{"formula": "scission of surface-bound CH3N(C)CH into surface-bound CH3NC and CH on Ru(0001)", "xc": "rev-vdW-DF2", "remark": "this method missed its lab check", "ETS − EIS, with the adsorbed reactant as initial state [eV]": 0.43}
{"formula": "reaction MoF* → Mo* + F* on Mo(321) precovered with 5.4 F per nm²", "case": "slab cell with a surface area of 1.11 nm²", "xc": "rev-vdW-DF2", "remark": "this method missed its lab check on clean surfaces' barriers; the layer rearranges into a higher form than its reference, and a lower one may exist", "ETS − EIS, with the adsorbed reactant as initial state [eV]": 0.64}
{"formula": "scission of surface-bound CHNC(CH3)NC into surface-bound CH3CNCH and CN on Ir(111)", "xc": "rev-vdW-DF2", "remark": "this method missed its lab check", "ETS − EIS, with the adsorbed reactant as initial state [eV]": 1.69}
{"formula": "HCN* dissociation to CH* + N* over Si-precovered, Si-terminated tetragonal MoSi2(112) (16.9 adatoms/nm²)", "case": "slab cell with a surface area of 1.24 nm²", "xc": "rev-vdW-DF2", "remark": "this method missed its lab check on clean surfaces' barriers; the surface itself rearranges; the layer rearranges into a lower form than its reference; the layer has a lower arrangement that the search missed; the barrier may be too high, as the path starts above the reactants' lowest state; counts from the reactant's rearranged layer; the top may be too high, as its layer is in a higher form than the reactant's", "ETS − EIS, with the adsorbed reactant as initial state [eV]": 1.21, "reverse activation barrier from the separately adsorbed products [eV]": 1.62}
{"formula": "the reaction Al(C2H5)Cl2* → AlCl2* + C2H5* on Al/Sc-terminated Al3Sc(111)", "xc": "RPBE//rev-vdW-DF2", "ETS − EIS, with the adsorbed reactant as initial state [eV]": 0.88, "TS energy vs. gas-phase reactant [eV]": 0.15}
{"formula": "the reaction SiClI* → SiCl* + I* on Ru/Si-terminated CsCl-type RuSi(110)", "xc": "optB88-vdW//rev-vdW-DF2", "remark": "the same calculation in rev-vdW-DF2 missed its lab check", "ETS − EIS, with the adsorbed reactant as initial state [eV]": 0.07}
{"formula": "BO(a) → B(a) + O(a) dissociation step on the Al/Ni-terminated NiAl(110) facet", "xc": "optB88-vdW//rev-vdW-DF2", "remark": "the same calculation in rev-vdW-DF2 missed its lab check; the barrier may be too low, as DFT didn't follow the whole path", "ETS − EIS, with the adsorbed reactant as initial state [eV]": 1.40}
{"formula": "the reaction Hf(N(CH3)2)2* → Hf(N(CH3)2)* + N(CH3)2* on Hf/N-terminated HfN(100)", "xc": "rev-vdW-DF2", "remark": "this method missed its lab check; the program warned about an electronic state", "ETS − EIS, with the adsorbed reactant as initial state [eV]": 1.51}
{"formula": "the reaction Hacac* → acac* + H* on Si-terminated IrSi(011) (axes b < a < c)", "case": "Hacac: acetylacetone (enol), acac: acetylacetonate", "xc": "rev-vdW-DF2", "remark": "this method missed its lab check", "ETS − EIS, with the adsorbed reactant as initial state [eV]": 0.30, "TS energy vs. gas-phase reactant [eV]": -1.43}
{"formula": "MoO(NH2)Cl3* dissociation to MoO(NH2)Cl2* and Cl* on the Mo/N termination of β-Mo2N(001)", "xc": "optB88-vdW//rev-vdW-DF2", "remark": "the same calculation in rev-vdW-DF2 missed its lab check", "ETS − EIS, with the adsorbed reactant as initial state [eV]": 0.15}
{"formula": "reaction Ni(dmap)* → Ni(CH3N(CH3)CH2C(CH3)O)* + H* on Ni(111)", "case": "dmap: 1-dimethylamino-2-propoxide", "xc": "RPBE//rev-vdW-DF2", "ETS − EIS, with the adsorbed reactant as initial state [eV]": 0.99}
{"formula": "dissociation of adsorbed CH3CH2O into adsorbed CH3CHO and H on Cu(111)", "xc": "optB88-vdW//rev-vdW-DF2", "remark": "the same calculation in rev-vdW-DF2 missed its lab check", "ETS − EIS, with the adsorbed reactant as initial state [eV]": 1.22}
{"formula": "dissociation of adsorbed CH2C(O)CHCHCHC into adsorbed CH2C(O)CCHCHC and H on Rh(211)", "xc": "r2SCAN+rVV10//rev-vdW-DF2", "remark": "the same calculation in rev-vdW-DF2 missed its lab check; the slab's lower magnetic state isn't used", "ETS − EIS, with the adsorbed reactant as initial state [eV]": 0.86}
{"formula": "dissociation of adsorbed BH2Cl into adsorbed BHCl and H on Co(0001)", "xc": "optB88-vdW//rev-vdW-DF2", "remark": "the same calculation in rev-vdW-DF2 missed its lab check", "ETS − EIS, with the adsorbed reactant as initial state [eV]": 0.30, "TS energy vs. gas-phase reactant [eV]": -1.56}
{"formula": "CHCHCHCHCH* → CHCHCCHCH* + H* on the Al-terminated θ-CuAl2(001) surface", "xc": "optB88-vdW//rev-vdW-DF2", "remark": "the same calculation in rev-vdW-DF2 missed its lab check", "ETS − EIS, with the adsorbed reactant as initial state [eV]": 1.08}
{"formula": "surface dissociation step SiH2Cl2* + * → SiH2Cl* + Cl* on Si/Ti-terminated Ti5Si3(0001)", "xc": "RPBE//rev-vdW-DF2", "remark": "its magnetic state may differ from rev-vdW-DF2's; the program warned about an electronic state; the barrier may be too low, as DFT didn't follow the whole path; it probably has a faster way to split", "ETS − EIS, with the adsorbed reactant as initial state [eV]": 0.06, "TS energy vs. gas-phase reactant [eV]": -1.61}
{"formula": "CH3C(CH2)NC(CH3)NC(CH2)CH3* ⟶ CH3C(CH2)NC(CH3)NC(CH2)CH2* + H* at the Ni-terminated (100) facet of δ-phase Ni2Si (lattice constants b < a < c)", "xc": "rev-vdW-DF2", "remark": "this method missed its lab check", "ETS − EIS, with the adsorbed reactant as initial state [eV]": 0.80}
{"formula": "the reaction AlH(CH3)* → Al(CH3)* + H* on Al/Rh-terminated RhAl(110)", "xc": "r2SCAN+rVV10//rev-vdW-DF2", "remark": "the same calculation in rev-vdW-DF2 missed its lab check; a bond is so stretched that an adsorbate may be little more than its pieces", "ETS − EIS, with the adsorbed reactant as initial state [eV]": 0.04}
{"formula": "surface dissociation step CH3C(CH3)O* + * → CH3CCH3* + O* on N/Ti-terminated TiN(100)", "xc": "r2SCAN+rVV10//rev-vdW-DF2", "remark": "the same calculation in rev-vdW-DF2 missed its lab check", "ETS − EIS, with the adsorbed reactant as initial state [eV]": 0.85, "TS energy vs. gas-phase reactant [eV]": -0.47}
{"formula": "the reaction NO* → N* + O* on W(110)", "xc": "RPBE//rev-vdW-DF2", "remark": "the saddle has no imaginary mode on a rigid slab; the saddle is mainly another motion than the bond's breaking", "ETS − EIS, with the adsorbed reactant as initial state [eV]": 0.02}
{"formula": "the reaction SiBrCl* → SiBr* + Cl* on Si-terminated C54-TiSi2(111)", "xc": "optB88-vdW//rev-vdW-DF2", "remark": "the same calculation in rev-vdW-DF2 missed its lab check; the saddle has no imaginary mode on a rigid slab; the surface itself rearranges", "ETS − EIS, with the adsorbed reactant as initial state [eV]": 0.54}
{"formula": "SiCl2I* → SiCl2* + I* on the Si-terminated Mo3Si(110) surface", "xc": "RPBE//rev-vdW-DF2", "ETS − EIS, with the adsorbed reactant as initial state [eV]": 0.11}
{"formula": "opening of the adsorbed cyclo[CCCCHCHCH] ring into CCHCHCHCC* on Al-terminated RuAl(100)", "xc": "optB88-vdW//rev-vdW-DF2", "remark": "the same calculation in rev-vdW-DF2 missed its lab check; only an estimate, as no saddle converged", "ETS − EIS, with the adsorbed reactant as initial state [eV]": 2.29}
{"formula": "decomposition of adsorbed Al(C2H5)F2 to adsorbed AlF2 and adsorbed C2H5 on Al/Ir-terminated IrAl(110)", "xc": "r2SCAN+rVV10//rev-vdW-DF2", "remark": "the same calculation in rev-vdW-DF2 missed its lab check; the saddle has no imaginary mode on a rigid slab; an earlier saddle may be higher", "ETS − EIS, with the adsorbed reactant as initial state [eV]": 0.06, "TS energy vs. gas-phase reactant [eV]": -2.34}